{"formula": "AsHgO6Sb", "sg": "P312", "xc": "WC", "remark": "doubtful: it includes the strain energy of another functional's geometry", "ΔE_mix vs. P-31m HgAs2O6 and P-31m HgSb2O6 [meV per atom]": 13.03}